monoclinic HfO₂, carbon at the oxygen position adjacent to strontium at the hafnium position, charge -1, spin 1/2, on the O site with 3 Hf at a mean 2.08 Å, about C1 symmetry, nucleus: Hf with 7 O at 2.04 to 2.23 Å, 3.11 Å from the atom with the most spin
functional: HSE06
remark: the isotropic part lacks core polarization
smallest-magnitude principal value of the ¹⁷⁷Hf hyperfine tensor: 21.8 MHz
¹⁷⁷Hf principal hyperfine coupling constant (middle by magnitude): 22.3 MHz
hafnium-177 hyperfine interaction tensor eigenvalue farthest from zero: 27.0 MHz